Simulation summary

Q: What does TM give for Hf7Mn2 (space group C2/m)?
A: The density of states within about 0.2 eV of the Fermi energy is 0.740 states/eV per atom.